DFT results

crystal & case & functional & remark & transition level above valence band of In0.5Ga0.5As (+2/+1) [eV] \\
\hline
In vacancy close to the In0.5Ga0.5As(110)/Al2O3 interface & 2.6 Å into the In0.5Ga0.5As from interface 2, the lower (110) face of In0.5Ga0.5As against Al2O3, at a site bonded to 4 As & TASK & one site in one model; one charge is only metastable; the defect moves or rebonds away from this site; the same calculation in HSE06 missed its lab check & -0.52 \\